6R-PbI2 in R-3m was studied in Pollmann-Büttner model on r2SCAN+rVV10, with the ions' screening, where its direct-exciton EB with ionic screening included equals 0.0640 eV and its radius of the direct exciton with lattice screening equals 11.5 angstrom.
KHgSbSe3 in P213 was studied in Pollmann-Büttner model on r2SCAN+rVV10, with the ions' screening, where its direct-exciton EB with ionic screening included equals 0.1689 eV and its radius of the direct exciton with lattice screening equals 6.7 angstrom.
LiInS2 in Cmmm was studied in Pollmann-Büttner model on PBEsol, with the ions' screening, where its direct-exciton EB with ionic screening included equals 0.0630 eV and its radius of the direct exciton with lattice screening equals 15.7 angstrom.
Within Pollmann-Büttner model on r2SCAN+rVV10, with the ions' screening, KLiCdO2 in P21/c is found to have a direct-exciton EB with ionic screening included of 0.1311 eV and a radius of the direct exciton with lattice screening of 7.2 angstrom.
Within Pollmann-Büttner model on r2SCAN+rVV10, with the ions' screening, vacancy-ordered double perovskite Rb2SnBr6 in Fm-3m is found to have a direct-exciton EB with ionic screening included of 0.2091 eV and a radius of the direct exciton with lattice screening of 7.4 angstrom.
Within Pollmann-Büttner model on r2SCAN+rVV10, with the ions' screening, Sr2AtIF2 in P4mm is found to have a direct-exciton EB with ionic screening included of 0.1273 eV and a radius of the direct exciton with lattice screening of 9.6 angstrom.
Li2MgSnSe4 in I-42m was studied in Pollmann-Büttner model on r2SCAN+rVV10, with the ions' screening, where its direct-exciton EB with ionic screening included equals 0.0637 eV and its radius of the direct exciton with lattice screening equals 15.7 angstrom.
Zn4BAsO4 in I-4 was studied in Pollmann-Büttner model on r2SCAN, with the ions' screening, where its direct-exciton EB with ionic screening included equals 0.0059 eV and its radius of the direct exciton with lattice screening equals 58.4 angstrom.